With rev-vdW-DF2, we obtain for nitrogen at the carbon position (NC) (site 3 of 4) in monoclinic C4GeSi3Sn2 [Cm, No. 8] (1 in 12) (remark: doubtful: it includes the strain energy of another functional's geometry) a substitution energy of -0.17 eV.
Calculations on arsenic at the sulfur position (AsS) in orthorhombic CuGaSTe [I212121, No. 24] (1 in 8) with PBE+D3(BJ) (remark: doubtful: it includes the strain energy of another functional's geometry) yield a substitution energy of 1.26 eV.